Calculated properties

compound	case	theory	remark	E_a [eV]	reverse activation barrier measured from the adsorbed final state [eV]
otherwise bare Si(001)-(2×1)	reaction CH3* + H* → CH4(g) (recombinative desorption) at the two atoms of one dimer (Ge-CH3 and Ge-H), 2.36 nm² cell	HSE06-D3(BJ)//r2SCAN+rVV10	r2SCAN+rVV10 missed its lab check on barriers; a higher saddle may lie on the way; other bonds change too; the surface rearranged as it relaxed	2.26	1.52